Computed values

Crystal  Space group  System  Theory  Result
SrAuCuGe₂  I4̄m2  +2.25% biaxial strain in (001), no Poisson relaxation  PET-OMat-S (machine-learned potential)  lowest optical phonon at the zone centre (negative if imaginary) 12.38 cm⁻¹
Rh₂ZnIn  P4/mmm  -  DFT (LDA)  formation energy -0.44 eV per atom